First-principles data

sphalerite ZnSe, point defect F(Se), defect charge +1, F relaxes away from the ideal site; r2SCAN; d(F–Zn) for the 2 closest Zn neighboring F or its starting site: 2.02 Å; d(F–Zn) for the 3rd–4th closest Zn atoms among the neighbours of F and of its original site: 3.34 Å